{"compound": "CsLiSbCl6", "space_group": "P312", "method": "r²SCAN+rVV10", "Sb quadrupolar asymmetry parameter η_Q": 0.00, "abs(C_Q) for Sb [MHz]": 4.90, "Sb NQR frequency ν_NQR (highest line) [MHz]": 1.47, "EFG V_zz (Cl) [×10²¹ V/m²]": 17.1, "Cl quadrupolar asymmetry parameter η_Q": 0.16, "abs(C_Q) for Cl [MHz]": 33.8}
{"compound": "C12H9Cl2CuN3S", "space_group": "Cc", "method": "r²SCAN+rVV10", "μ_0M_s [T]": 0.038}
{"compound": "CsAgLaBr5", "space_group": "C2/c", "method": "r²SCAN+rVV10", "cesium 5p occupation number per atom": 6.0, "occupied Cs 5p band centre relative to the VBM [eV]": -6.94, "silver 4d occupation number per atom": 9.9, "occupied Ag 4d band centre relative to the VBM [eV]": -1.79, "lanthanum 5d occupation number per atom": 1.6, "lanthanum 4f occupation number per atom": 0.2}
{"compound": "SrHf4Se8", "space_group": "R-3m", "method": "r²SCAN+rVV10", "EFG V_zz (Sr) [×10²¹ V/m²]": -2.78, "Sr quadrupolar asymmetry parameter η_Q": 0.00, "abs(C_Q) for Sr [MHz]": 20.5, "Sr NQR frequency ν_NQR (highest line) [MHz]": 3.42}